Relaxed structures from a DFT study of the aqueous cleavage of the Si-Si bond of SiF3-SiH2OH (a cluster model of silicon) by OH⁻; 3 further explicit waters

They can include metastable forms and fragments. Learned potentials proposed many of the starting structures.

The reactants' complex (3 F, 10 H, 5 O and 2 Si atoms, charge -1, singlet), relaxed in B3LYP-D4 in a continuum of water:
20
pbc="F F F"
O -0.104 0.135 1.227
Si 0.64 1.53 0.979
Si 1.18 1.71 -1.312
F 2.008 3.032 -1.728
F -0.085 1.726 -2.313
F 2.089 0.5 -1.87
O -1.36 -0.497 3.49
O -2.227 -0.317 -0.438
O -0.592 -1.839 -2.227
O 0.846 -2.059 0.085
H -2.257 -0.74 3.217
H 1.95 1.692 1.674
H -0.171 2.747 1.272
H -0.896 -0.252 2.64
H -1.779 -0.815 -1.153
H -1.493 -0.136 0.203
H 0.021 -1.938 -1.455
H -0.111 -1.286 -2.861
H 1.808 -1.965 0.015
H 0.533 -1.229 0.555

The products' complex (3 F, 10 H, 5 O and 2 Si atoms, charge -1, singlet), relaxed in B3LYP-D4 in a continuum of water:
20
pbc="F F F"
O -1.651 -0.84 -1.325
Si -0.89 -0.385 -2.722
Si 1.575 0.913 1.234
F 1.203 0.499 -0.358
F 1.981 1.33 2.851
F 3.085 1.364 0.766
O -0.358 -2.373 0.404
O 1.327 -0.684 1.684
O 0.359 2.064 1.21
O -2.23 1.294 0.428
H -1.152 -1.432 -0.688
H 0.385 -1.124 -2.892
H -1.787 -0.694 -3.864
H 0.273 2.554 2.041
H 1.447 -0.858 2.629
H -0.634 1.075 -2.723
H -1.327 1.577 0.686
H 0.29 -1.783 0.867
H -2.079 0.545 -0.186
H 0.18 -3.043 -0.042

An intermediate (3 F, 10 H, 5 O and 2 Si atoms, charge -1, singlet), relaxed in B3LYP-D4 in a continuum of water:
20
pbc="F F F"
O -0.18 2.381 0.131
Si -1.281 1.579 -0.823
Si -1.76 -0.644 -0.253
F -2.696 -0.738 -1.717
F -0.876 -0.578 1.242
F -3.104 -1.074 0.605
O -0.784 -1.93 -0.737
O 1.865 -1.142 -1.121
O 2.172 1.095 0.49
O 1.243 -0.044 2.858
H 0.701 1.935 0.261
H -0.819 1.6 -2.245
H -2.519 2.406 -0.773
H 0.939 -1.455 -0.991
H 2.104 0.319 -0.116
H 1.922 -0.927 -2.064
H 1.997 0.712 1.38
H -1.047 -2.307 -1.591
H 0.452 -0.315 2.346
H 1.671 -0.873 3.118

An intermediate (3 F, 10 H, 5 O and 2 Si atoms, charge -1, singlet), relaxed in B3LYP-D4 in a continuum of water:
20
pbc="F F F"
O -0.019 0.141 -1.726
Si 1.493 -0.742 -2.369
Si -0.545 0.298 1.999
F -1.979 0.432 1.029
F 0.849 0.116 2.946
F -0.791 -1.327 2.048
O -2.366 -0.906 -1.315
O 3.03 0.653 0.325
O -1.221 1.259 3.177
O 0.333 0.906 0.713
H -0.928 -0.302 -1.738
H 1.16 -0.503 -3.834
H 0.89 -2.14 -2.312
H -2.111 1.573 2.964
H 3.467 -0.025 0.865
H 2.834 0.196 -0.536
H 1.318 0.872 0.794
H -2.395 -0.464 -0.437
H 0.088 0.492 -0.777
H -3.106 -0.53 -1.816
